LDA run on CrSi4P4 (P1, No. 1), neutral phosphorus-site vacancy (V_P) (site 3 of 4), 36-atom cell finished: DOS within ~0.4 eV of EF = 0.248 states/eV per atom, DOS spin polarization near EF = -66.00 %, total magnetization of the cell = 9.012 μ_B, maximum local spin moment = 2.741 μ_B
PBEsol run on Y2CrAgC (P4/mmm, No. 123), substitutional magnesium on the silver site (Mg_Ag), 1 in 6 finished: DOS within ~0.4 eV of EF = 0.585 states/eV per atom, DOS spin polarization near EF = -18.63 %, total magnetization of the cell = 13.64 μ_B, maximum local spin moment = 1.956 μ_B
PBEsol run on Cu4GaTe5 (Cm), neutral Ga-on-Cu antisite (site 1 of 4), 30-atom cell finished: DOS within ~0.4 eV of EF = 0.453 states/eV per atom
r2SCAN run on Ga3BAs4 (P3m1, No. 156), neutral interstitial hydrogen (H_i), 32-atom cell finished: DOS within ~0.4 eV of EF = 0.087 states/eV per atom
HSE06 run on MgLaAgSi2 (I-4m2, No. 119), neutral silver-site vacancy (V_Ag), 25-atom cell finished: DOS within ~0.4 eV of EF = 0.301 states/eV per atom
HSE06 run on Ti4VCrN6 (C2/m, No. 12), neutral chromium antisite on the titanium site (Cr_Ti) (site 2 of 2), 24-atom cell finished: DOS within ~0.4 eV of EF = 0.232 states/eV per atom, DOS spin polarization near EF = -21.15 %, total magnetization of the cell = 10.34 μ_B, maximum local spin moment = 2.539 μ_B
r2SCAN+D3(BJ) run on Mo4N3 (Imm2, No. 44) finished: DOS within ~0.4 eV of EF = 0.426 states/eV per atom
LDA run on RhPdNiAl (F-43m, No. 216), neutral palladium antisite on the aluminum site (Pd_Al), 32-atom cell finished: DOS within ~0.4 eV of EF = 1.276 states/eV per atom, DOS spin polarization near EF = -33.24 %, maximum local spin moment = 0.580 μ_B
HSEsol run on delta-AuSn (P6_3/mmc, No. 194), substitutional cadmium on the gold site (Cd_Au), 1 in 16 (remark: doubtful) finished: DOS within ~0.4 eV of EF = 0.296 states/eV per atom
PBEsol run on Fe4CoPd2Ni (P4/mmm), neutral N interstitial, 32-atom cell finished: DOS within ~0.4 eV of EF = 0.914 states/eV per atom, DOS spin polarization near EF = -34.69 %, total magnetization of the cell = 51.58 μ_B, maximum local spin moment = 2.747 μ_B
r2SCAN run on Sr2Pt4Ga3Sn (P-4m2), neutral Sn interstitial, 30-atom cell (remark: doubtful: a label or description may not fit the structure that was computed) finished: DOS within ~0.4 eV of EF = 0.406 states/eV per atom
HSE06 run on ordered SrMg0.5Zn0.5 (Fm-3m, No. 225), substitutional silver on the magnesium site (Ag_Mg), 1 in 8 finished: DOS within ~0.4 eV of EF = 0.690 states/eV per atom